Computed values

Calculations on the Si_Hf–Mg_Hf complex in polar orthorhombic HfO2 [Pca21] (charge -3, spin 1/2, about C1 symmetry, nucleus: O with 1 Si at 1.70 Å and 2 Hf at 2.08 to 2.23 Å, 1.7 Å from the atom with the most spin) with DD-PBE0 on HSE06 geometries (remark: the electron may be partly the host's own; the sign means little, as η is near 1) yield a ¹⁷O quadrupole coupling constant of -3.62 MHz.